DFT results

compound & space group & case & method & remark & result \\
\hline
Ti$_{2}$AlN MAX phase(10$\bar{1}$0) surface & - & slab thickness = 7.7 Å & MACE-MPA-0 (machine-learned potential) & - & surface energy σ 2.5 J/m2 \\
InAlS$_{2}$(100) surface & I4/mcm & slab thickness = 3.9 Å & PET-MAD-S 1.6 (machine-learned potential) & - & surface energy σ 0.3 J/m2 \\
MnNiSn(110) surface & F$\bar{4}$3m & slab thickness = 4.1 Å & DFT (r2SCAN) & - & workfunction 4.2 eV \\
Al$_{6}$C$_{3}$N$_{2}$ & R$\bar{3}$m & substitutional Pb on the Al site (next to 3 C), on 1 of 18 sublattice sites & DFT (r2SCAN) & - & unit-cell parameter a 3.293 Å; lattice parameter c 40.58 Å; average distance from the impurity site to the 3 nearest atoms 2.122 Å; ΔV/V (per-atom volumes) 3.106 % \\
Ca$_{2}$NbN$_{3}$(100) surface & C2/c & slab thickness = 9.2 Å & DFT (LDA) & - & surface energy σ 1.5 J/m2 \\
MgTiPd$_{2}$ & Cmmm & - & DFT-PBEsol & - & DOS within ~0.4 eV of E$_{F}$ 0.765 states/eV per atom; isotropic shear modulus μ (Hill approximation) 45.57 GPa; Young's modulus (Voigt–Reuss–Hill average) 121.7 GPa; ν$_{H}$ 0.335; longitudinal sound velocity v$_{l}$ (polycrystalline) 4.875 km s⁻¹; polycrystalline shear wave velocity 2.430 km s⁻¹ \\
Pt$_{2}$Ag & I4$_{1}$/amd & - & DFT (r2SCAN) & - & calculated bandgap energy 0.0 eV \\
Ir$_{5}$Pt & Cmmm & - & MS-B86bl & - & DOS within ~0.2 eV of E$_{F}$ 0.983 states/eV per atom \\
Mn$_{3}$Al$_{10}$ & P6$_{3}$/mmc & substitutional Si on the Al site (13-fold site), on 1 of 20 sublattice sites & PBEsol+DMFT & - & largest local d moment surviving at long times in the paramagnet 1.005 Bohr magnetons; maximum short-time (τ = 0) d-shell moment 2.146 Bohr magnetons \\
Ga$_{4}$Se$_{3}$S & Cm & 2D sheet, 2 layers thick & HSE06@PBE & - & calculated E$_{g}$ (direct) 2.509 eV \\
Au$_{2}$Ag$_{2}$Ga & C2/c & - & hybrid DFT (HSE06) & - & calculated bandgap energy 0.0 eV \\
Cr$_{3}$OsS$_{4}$ & P$\bar{1}$ & - & MACE-MPA-0 (machine-learned potential) & - & V/N 14 Å³ per atom \\
PdNi7Ge2Si6 & Pm & neutral Ge-on-Ni antisite (next to 2 Ni, 2 Pd and 6 Si), 32-atom cell & DFT (r2SCAN) & - & average outward movement of the atoms coordinating the defect site 0.099 Å; displacement d$_{max}$ of the most displaced host atom 0.293 Å \\
Sn$_{3}$As$_{2}$Se$_{6}$ & P$\bar{3}$ & substitutional Ag on the Sn site (6-fold site), on 1 of 9 sublattice sites & r2SCAN+SOC & doubtful: it includes the strain energy of another functional's geometry & substitution energy 0.3 eV \\
Ti$_{4}$Co$_{3}$Pd(11$\bar{2}$0) surface & R$\bar{3}$m & slab thickness = 6.3 Å & DFT-PBEsol & - & calculated bandgap energy 0.0 eV \\
Cu$_{4}$MnTe$_{4}$ & I$\bar{4}$2m & - & hybrid DFT (HSE06) & doubtful: it includes the strain energy of another functional's geometry & E$_{form}$ -0.2 eV/atom \\
SrAu2Al2 & - & (100) film, about 9 Å thick (on the ordered crystal's own axes), with Ga for the outermost Al & HISS+SOC & - & DOS within ~0.2 eV of E$_{F}$ 0.471 states/eV per atom \\
In$_{2}$Al$_{4}$AsSb$_{5}$ & P1 & neutral Al vacancy (site 3 of 4), 24-atom simulation cell & DFT (r2SCAN) & - & calculated largest energy gap near the Fermi level 0.395 eV; calculated energy separation between the highest filled and lowest empty states 0.000 eV \\
LaIr2GeP & P4/nmm & - & DFT-PBEsol & - & lowest ω$_{opt}$(Γ) (< 0 if imaginary) 67.04 cm-1 \\
InSnI3 & C2/m & (001) surface, 11.6 Å film & r2SCAN+SOC & doubtful: it includes the strain energy of another functional's geometry & surface energy σ 0.1 J/m2 \\
PdAuSb$_{2}$(10$\bar{1}$0) surface & P$\bar{3}$m1 & slab thickness = 7.4 Å & r2SCAN+SOC & - & surface energy σ 0.5 J/m2 \\
KIO3 & R3 & - & DFT (r2SCAN) & - & unit-cell parameter a 12.57 Å; lattice parameter c 7.797 Å \\
Mg$_{2}$AgInS$_{4}$(010) surface & Cm & slab thickness = 8.1 Å & AM05 & - & calculated E$_{g}$ (direct) 1.701 eV \\
LaIrCoSi2 & I-4m2 & neutral Si-on-Co antisite, 25-atom cell, from the pure elements & DFT-PBEsol & - & formation enthalpy 1.1 eV \\